First-principles data

LAK on r²SCAN geometries gives a Zn atom (neighbours O at 1.90, 1.95, 2.03 and 2.14 Å; H at 2.02 Å; nearest metal Zn at 2.83 Å; 2.02 Å from the defect) at interstitial H (charge 0; as H on metal; nearest metals Zn at 1.7 Å, Zn at 2.0 Å, Zn at 2.0 Å, Zn at 2.7 Å and Zn at 3.1 Å) in amorphous In-Zn-O with In:Zn = 1:3 (remark: a learned potential made the glass; the structure isn't a minimum in HSE06; this form is never the stable one in HSE06) an integrated s spin density within the atom's PAW sphere of -0.005 electrons, an atomic p spin population (PAW sphere) of -0.006 electrons and a d spin density integrated over the atom's PAW sphere of 0.019 electrons.
r²SCAN predicts that a Ga atom (neighbours O at 1.84, 1.86, 1.91 and 1.93 Å; nearest metal Ga at 3.23 Å; 4.41 Å from the defect) at an O vacancy (charge +1; the missing O was bonded to 3 In and 1 Ga; nearest metals Ga at 1.8 Å, In at 2.3 Å, In at 2.6 Å, In at 2.7 Å and Ga at 3.6 Å) in amorphous In-Ga oxide (In:Ga = 1:1) (remark: a learned potential made the glass; this form is never the stable one in HSE06) has an integrated s spin density within the atom's PAW sphere of 0.005 electrons, an atomic p spin population (PAW sphere) of 0.005 electrons and a d spin density integrated over the atom's PAW sphere of 0.002 electrons.
LAK on r²SCAN geometries gives an O atom (neighbours Ga at 1.87 Å (which has 3 O), Ga at 1.87 Å (4 O), Zn at 1.93 Å (4 O); 3.17 Å from the defect) at an O vacancy (charge +1; the missing O was bonded to 1 In, 1 Ga and 1 Zn; nearest metals Ga at 1.9 Å, Zn at 2.5 Å, In at 2.6 Å, In at 3.1 Å and Ga at 3.4 Å) in amorphous In-Ga-Zn-O (In:Ga:Zn = 3:2:1) (remark: a learned potential made the glass; it may ionize in a larger cell; this form is never the stable one in HSE06) an integrated s spin density within the atom's PAW sphere of 0.006 electrons and an atomic p spin population (PAW sphere) of 0.048 electrons.
HSE06 on r²SCAN geometries predicts that an O atom (neighbours Ga at 1.79 Å (which has 4 O), Zn at 1.88 Å (4 O), Zn at 1.97 Å (4 O); 2.54 Å from the defect) at interstitial H (charge 0; as H on metal; nearest metals Zn at 1.8 Å, Ga at 2.4 Å, Ga at 2.6 Å, Ga at 3.1 Å and Ga at 3.3 Å) in amorphous In-Ga-Zn-O (In:Ga:Zn = 1:3:2) (remark: a learned potential made the glass; this form is never the stable one in HSE06) has an integrated s spin density within the atom's PAW sphere of 0.004 electrons and an atomic p spin population (PAW sphere) of 0.088 electrons.
LAK on r²SCAN geometries predicts that an O atom (neighbours Ga at 1.87 Å (which has 4 O), Zn at 1.90 Å (3 O), Zn at 2.01 Å (5 O), Zn at 2.20 Å (5 O); 3.04 Å from the defect) at an O vacancy (charge +1; the missing O was bonded to 4 Zn; nearest metals Zn at 1.8 Å, Zn at 1.9 Å, Zn at 2.0 Å, Zn at 2.4 Å and Zn at 3.1 Å) in amorphous Ga-Zn-O with Ga:Zn = 1:5 (remark: a learned potential made the glass; this form is never the stable one in HSE06) has an integrated s spin density within the atom's PAW sphere of 0.004 electrons and an atomic p spin population (PAW sphere) of 0.053 electrons.
r²SCAN predicts that a Ga atom (neighbours O at 1.78, 1.81 and 1.84 Å; nearest metal Ga at 2.82 Å; 1.47 Å from the defect) at an O vacancy (charge +1; the missing O was bonded to 1 In and 2 Ga; nearest metals Ga at 1.5 Å, Ga at 2.0 Å, In at 2.5 Å, Ga at 3.3 Å and Ga at 3.6 Å) in amorphous In-Ga oxide (In:Ga = 1:5) (remark: a learned potential made the glass; this form is never the stable one in HSE06) has an integrated s spin density within the atom's PAW sphere of 0.029 electrons, an atomic p spin population (PAW sphere) of 0.065 electrons and a d spin density integrated over the atom's PAW sphere of 0.017 electrons.
r²SCAN predicts that a Ga atom (neighbours O at 1.79, 1.86 and 1.93 Å; H at 1.63 Å; nearest metal Ga at 3.28 Å; 1.63 Å from the defect) at an O vacancy holding one H (charge 0; as H on metal; the missing O was bonded to 2 Ga and 1 Zn; nearest metals Zn at 1.8 Å, Ga at 1.9 Å, Ga at 1.9 Å, Zn at 3.2 Å and In at 3.3 Å) in amorphous InGaZnO4 (remark: a learned potential made the glass; it may ionize in a larger cell; this form is never the stable one in HSE06) has an integrated s spin density within the atom's PAW sphere of 0.004 electrons, an atomic p spin population (PAW sphere) of 0.009 electrons and a d spin density integrated over the atom's PAW sphere of 0.004 electrons.
HSE06 on r²SCAN geometries gives an H atom (neighbours Zn at 1.76 Å (which has 4 O), Zn at 1.85 Å (4 O); nearest O at 2.41 and 2.43 Å) with the most spin in its sphere at interstitial H (charge 0; as H on metal; nearest metals Zn at 1.8 Å, Zn at 1.8 Å, In at 3.6 Å, In at 3.6 Å and Zn at 3.6 Å) in amorphous In-Zn-O with In:Zn = 1:1 (remark: a learned potential made the glass; this form is never the stable one in HSE06) an integrated s spin density within the atom's PAW sphere of 0.242 electrons.
HSE06 on r²SCAN geometries gives an O atom (neighbours Ga at 1.83 Å (which has 5 O), Zn at 1.88 Å (4 O), In at 2.12 Å (6 O); 2.44 Å from the defect) at interstitial H (charge 0; as H on metal; nearest metals Zn at 1.7 Å, Zn at 2.0 Å, In at 3.1 Å, Ga at 3.1 Å and Zn at 3.3 Å) in amorphous In-Ga-Zn-O (In:Ga:Zn = 2:1:2) (remark: a learned potential made the glass; the structure isn't a minimum in HSE06; this form is never the stable one in HSE06) an integrated s spin density within the atom's PAW sphere of 0.006 electrons and an atomic p spin population (PAW sphere) of 0.152 electrons.
LAK on r²SCAN geometries predicts that an O atom (neighbours Zn at 1.94 Å (which has 5 O), Zn at 1.99 Å (4 O), Ga at 2.11 Å (6 O), In at 2.15 Å (5 O); 2.35 Å from the defect) with the most spin in its sphere at interstitial H (charge 0; as H on metal; nearest metals Zn at 1.7 Å, Zn at 1.7 Å, Ga at 2.7 Å, Zn at 3.1 Å and In at 3.2 Å) in amorphous In-Ga-Zn-O (In:Ga:Zn = 1:1:2) (remark: a learned potential made the glass; the structure isn't a minimum in HSE06; this form is never the stable one in HSE06) has an integrated s spin density within the atom's PAW sphere of 0.006 electrons and an atomic p spin population (PAW sphere) of 0.175 electrons.
r²SCAN predicts that an In atom (neighbours O at 2.04, 2.06, 2.07, 2.21 and 2.23 Å; nearest metal In at 3.08 Å; 4.57 Å from the defect) at an O vacancy (charge +1; the missing O was bonded to 3 In; nearest metals In at 1.7 Å, In at 2.2 Å, In at 2.3 Å, In at 3.2 Å and In at 3.6 Å) in amorphous In-Ga-Zn oxide (In:Ga:Zn = 10:1:1) (remark: a learned potential made the glass; this form is never the stable one in HSE06) has an integrated s spin density within the atom's PAW sphere of 0.002 electrons, an atomic p spin population (PAW sphere) of 0.002 electrons and a d spin density integrated over the atom's PAW sphere of 0.002 electrons.
r²SCAN gives an O atom (neighbours Zn at 1.95 Å (which has 4 O), Zn at 1.99 Å (4 O), Zn at 2.06 Å (4 O), In at 2.22 Å (4 O); 2.88 Å from the defect) at an O vacancy holding one H (charge 0; as H on metal; the missing O was bonded to 1 In and 3 Zn; nearest metals In at 1.9 Å, Zn at 1.9 Å, In at 2.4 Å, In at 2.6 Å and Zn at 3.2 Å) in amorphous In-Zn-O with In:Zn = 1:2 (remark: a learned potential made the glass; it may ionize in a larger cell; this form is never the stable one in HSE06) an integrated s spin density within the atom's PAW sphere of 0.005 electrons and an atomic p spin population (PAW sphere) of 0.048 electrons.
r²SCAN gives a Ga atom (neighbours O at 1.88, 1.89 and 1.91 Å; nearest metal Zn at 2.82 Å; 1.59 Å from the defect) with the most spin in its sphere at an O vacancy (charge +1; the missing O was bonded to 1 In and 2 Ga; nearest metals Ga at 1.6 Å, Ga at 2.8 Å, In at 2.8 Å, In at 2.9 Å and Zn at 3.2 Å) in amorphous In-Ga-Zn-O (In:Ga:Zn = 1:2:1) (remark: a learned potential made the glass; this form is never the stable one in HSE06) an integrated s spin density within the atom's PAW sphere of 0.163 electrons, an atomic p spin population (PAW sphere) of 0.128 electrons and a d spin density integrated over the atom's PAW sphere of -0.002 electrons.
r²SCAN predicts that an In atom (neighbours O at 2.15, 2.17, 2.18, 2.19 and 2.20 Å; nearest metal Ga at 3.06 Å; 4.1 Å from the defect) at an O vacancy (charge +1; the missing O was bonded to 1 In and 2 Ga; nearest metals In at 1.6 Å, Ga at 2.6 Å, Ga at 3.1 Å, Zn at 3.3 Å and Ga at 3.4 Å) in amorphous In-Ga-Zn-O (In:Ga:Zn = 1:4:1) (remark: a learned potential made the glass; this form is never the stable one in HSE06) has an integrated s spin density within the atom's PAW sphere of 0.004 electrons, an atomic p spin population (PAW sphere) of 0.000 electrons and a d spin density integrated over the atom's PAW sphere of 0.001 electrons.
HSE06 on r²SCAN geometries predicts that an In atom (neighbours O at 2.07, 2.11, 2.16, 2.20 and 2.46 Å; nearest metal In at 3.05 Å; 2.33 Å from the defect) at an O vacancy (charge +1; the missing O was bonded to 4 In; nearest metals In at 2.2 Å, In at 2.3 Å, In at 2.5 Å, In at 2.7 Å and Ga at 3.3 Å) in amorphous In-Ga-Zn-O (In:Ga:Zn = 4:1:1) (remark: a learned potential made the glass; it may ionize in a larger cell; this form is never the stable one in HSE06) has an integrated s spin density within the atom's PAW sphere of 0.050 electrons, an atomic p spin population (PAW sphere) of 0.029 electrons and a d spin density integrated over the atom's PAW sphere of 0.008 electrons.
r²SCAN predicts that a Ga atom (neighbours O at 1.82, 1.82, 1.86 and 1.90 Å; nearest metal Zn at 2.93 Å; 6.77 Å from the defect) at an O vacancy holding one H (charge 0; as H on metal; the missing O was bonded to 2 In, 1 Ga and 1 Zn; nearest metals In at 1.9 Å, Zn at 2.0 Å, Ga at 2.6 Å, In at 2.6 Å and Zn at 3.0 Å) in amorphous In-Ga-Zn-O (In:Ga:Zn = 1:3:6) (remark: a learned potential made the glass; this form is never the stable one in HSE06) has an integrated s spin density within the atom's PAW sphere of 0.002 electrons, an atomic p spin population (PAW sphere) of 0.002 electrons and a d spin density integrated over the atom's PAW sphere of 0.000 electrons.
HSE06 on r²SCAN geometries predicts that an In atom (neighbours O at 2.13, 2.14, 2.21 and 2.23 Å; nearest metal Zn at 3.04 Å; 2.05 Å from the defect) with the most spin in its sphere at an O vacancy (charge +1; the missing O was bonded to 2 In and 2 Zn; nearest metals Zn at 2.0 Å, In at 2.0 Å, In at 2.4 Å, Zn at 2.8 Å and In at 3.4 Å) in amorphous In-Ga-Zn-O (In:Ga:Zn = 2:1:3) (remark: a learned potential made the glass; it may ionize in a larger cell; this form is never the stable one in HSE06) has an integrated s spin density within the atom's PAW sphere of 0.157 electrons, an atomic p spin population (PAW sphere) of 0.062 electrons and a d spin density integrated over the atom's PAW sphere of 0.007 electrons.
r²SCAN predicts that an O atom (neighbours In at 2.05 Å (which has 5 O), In at 2.20 Å (5 O), In at 2.23 Å (6 O); 2.36 Å from the defect) at an O vacancy (charge +1; the missing O was bonded to 3 In; nearest metals In at 1.9 Å, In at 2.0 Å, In at 2.1 Å, In at 3.5 Å and In at 3.8 Å) in amorphous In-Zn oxide (In:Zn = 5:1) (remark: a learned potential made the glass; it may ionize in a larger cell; this form is never the stable one in HSE06) has an integrated s spin density within the atom's PAW sphere of 0.006 electrons and an atomic p spin population (PAW sphere) of 0.034 electrons.
HSE06 on r²SCAN geometries predicts that an In atom (neighbours O at 2.03, 2.06, 2.10 and 2.13 Å; nearest metal Zn at 3.08 Å; 2.5 Å from the defect) at an O vacancy (charge +1; the missing O was bonded to 1 In, 1 Ga and 2 Zn; nearest metals Ga at 1.8 Å, Zn at 2.0 Å, In at 2.5 Å, Zn at 2.6 Å and Ga at 3.2 Å) in amorphous In-Ga-Zn-O (In:Ga:Zn = 1:1:4) (remark: a learned potential made the glass; this form is never the stable one in HSE06) has an integrated s spin density within the atom's PAW sphere of 0.002 electrons, an atomic p spin population (PAW sphere) of 0.002 electrons and a d spin density integrated over the atom's PAW sphere of 0.002 electrons.
r²SCAN predicts that an O atom (neighbours Zn at 1.89 Å (which has 3 O), Zn at 1.95 Å (4 O), Zn at 1.96 Å (4 O), Zn at 2.06 Å (4 O); 2.47 Å from the defect) at interstitial H (charge 0; as H on metal; nearest metals Zn at 1.8 Å, Zn at 1.9 Å, Zn at 2.2 Å, Zn at 2.6 Å and Zn at 2.8 Å) in amorphous Ga-Zn-O with Ga:Zn = 1:1 (remark: a learned potential made the glass; the structure isn't a minimum in HSE06; this form is never the stable one in HSE06) has an integrated s spin density within the atom's PAW sphere of 0.003 electrons and an atomic p spin population (PAW sphere) of 0.117 electrons.
LAK on r²SCAN geometries predicts that an In atom (neighbours O at 2.04, 2.13, 2.14, 2.23 and 2.23 Å; nearest metal Ga at 2.95 Å; 4.39 Å from the defect) at an O vacancy (charge +1; the missing O was bonded to 1 In and 2 Ga; nearest metals Ga at 1.8 Å, Ga at 1.9 Å, In at 2.0 Å, Ga at 3.0 Å and Ga at 3.3 Å) in amorphous In-Ga-O with In:Ga = 1:2 (remark: a learned potential made the glass; this form is never the stable one in HSE06) has an integrated s spin density within the atom's PAW sphere of 0.005 electrons, an atomic p spin population (PAW sphere) of 0.002 electrons and a d spin density integrated over the atom's PAW sphere of 0.000 electrons.
LAK on r²SCAN geometries predicts that a Ga atom (neighbours O at 1.90, 1.91, 1.92, 1.95 and 2.12 Å; nearest metal In at 3.16 Å; 4.94 Å from the defect) at an O vacancy (charge +1; the missing O was bonded to 1 In, 1 Ga and 1 Zn; nearest metals Ga at 1.7 Å, Zn at 1.9 Å, In at 2.1 Å, In at 3.2 Å and Ga at 3.3 Å) in amorphous In-Ga-Zn-O (In:Ga:Zn = 4:2:3) (remark: a learned potential made the glass; this form is never the stable one in HSE06) has an integrated s spin density within the atom's PAW sphere of 0.002 electrons, an atomic p spin population (PAW sphere) of 0.002 electrons and a d spin density integrated over the atom's PAW sphere of 0.001 electrons.
LAK on r²SCAN geometries gives a Ga atom (neighbours O at 1.93, 1.97 and 1.98 Å; nearest metal Ga at 2.84 Å; 1.6 Å from the defect) with the most spin in its sphere at an O vacancy (charge +1; the missing O was bonded to 3 Ga; nearest metals Ga at 1.6 Å, Ga at 2.8 Å, Ga at 2.9 Å, Ga at 3.2 Å and Ga at 3.3 Å) in Ga2O3 in the amorphous phase (remark: a learned potential made the glass; this form is never the stable one in HSE06) an integrated s spin density within the atom's PAW sphere of 0.267 electrons, an atomic p spin population (PAW sphere) of 0.106 electrons and a d spin density integrated over the atom's PAW sphere of -0.003 electrons.
HSE06 on r²SCAN geometries predicts that an O atom (neighbours Zn at 1.98 Å (which has 4 O), Zn at 1.99 Å (5 O), Zn at 2.04 Å (4 O), In at 2.20 Å (5 O); 2.46 Å from the defect) at interstitial H (charge 0; as H on metal; nearest metals Zn at 1.7 Å, In at 2.5 Å, Zn at 3.1 Å, In at 3.1 Å and In at 3.3 Å) in amorphous In-Ga-Zn-O (In:Ga:Zn = 5:1:6) (remark: a learned potential made the glass; the structure isn't a minimum in HSE06; this form is never the stable one in HSE06) has an integrated s spin density within the atom's PAW sphere of 0.005 electrons and an atomic p spin population (PAW sphere) of 0.099 electrons.